Calculated properties

Ti2CrNiRh2Al2 [P-4m2] | r2SCAN meta-GGA | states at the Fermi level per eV per atom of its element (Ti 3d) 0.51 | states at the Fermi level per eV per atom of its element (Cr 3d) 0.98 | states at the Fermi level per eV per atom of its element (Ni 3d) 0.83 | states at the Fermi level per eV per atom of its element (Rh 4d) 0.30 | states at the Fermi level per eV per atom of its element (Al 3p) 0.14
cubic La1 O4 Pd3 [Pm-3n] | r2SCAN meta-GGA | absorption of a small sphere in water (400 to 700 nm) 18 μm²/μm³ | absorption of a small sphere in water (700 to 1350 nm) 8.2 μm²/μm³
Zr2Co2Si [C2/c] | r2SCAN meta-GGA | nearest neighbours (Co–Si) 2.31 Å | nearest neighbours (Zr–Co) 2.68 Å
triclinic As2 Ga1 K1 O7 [P-1] | r2SCAN shifted to the HSE06 gap | refractive index at long wavelengths 1.70 | electronic permittivity 2.89 | refractive index at 589 nm 1.72 | birefringence at long wavelengths 0.030 | birefringence at 589 nm 0.031 | Abbe number 50
cubic In1 Ni1 Y4 [F-43m] | r2SCAN meta-GGA | absorption of a small sphere in water (400 to 700 nm) 17 μm²/μm³ | absorption of a small sphere in water (700 to 1350 nm) 5.7 μm²/μm³
AgCuI2 [Pmn21] | r2SCAN+rVV10 | energy above hull 30 meV/atom | cohesive energy 2.75 eV/atom | density 5.83 g/cm³ | formation energy with spin-orbit coupling -0.186 eV/atom
tetragonal B2 Cr1 Ti2 [P4/mbm] | r2SCAN meta-GGA | states at the Fermi level per eV per atom of its element (Ti 3d) 0.45 | states at the Fermi level per eV per atom of its element (Cr 3d) 0.93 | states at the Fermi level per eV per atom of its element (B 2p) 0.067
hexagonal Mn1 Sn2 Zr6 [P-62m] | r2SCAN meta-GGA | states at Fermi level with spin-orbit coupling 0.74 per eV per atom